Calculated properties

According to r2SCAN+rVV10 with HSE06 band edges, Cu3Au-type PaIr3 (100) on top of cubic SrTiO3 (100) (remark: this method failed a lab check: a barrier's change between two metals on one substrate) has an n-type Schottky barrier height of 0.572 eV and a p-type Schottky barrier height of 2.76 eV. At the r2SCAN+rVV10 with HSE06 band edges level, the cubic LiCl (100)/monoclinic Lu2WO6 (101) interface shows a VBM of LiCl relative to Lu2WO6 of 0.116 eV and a CBM of LiCl relative to Lu2WO6 of 3.27 eV. At the r2SCAN with HSE06 band edges level, ZnS (001) covered by Tl (remark: this method failed a lab check: a barrier's change between two contacts on one III–V crystal; this method failed a lab check: a barrier's change between two nitrides or other such compounds on Si or Ge) shows an n-type Schottky barrier height of 1.95 eV and a p-type Schottky barrier height of 1.41 eV. According to r2SCAN+rVV10 with HSE06 band edges, Fm-3m NaCl(100) on R-3m KTbS2(10-14) (remark: 4f levels left out) has a VBM of NaCl relative to KTbS2 of -2.58 eV and a CBM of NaCl relative to KTbS2 of 0.963 eV.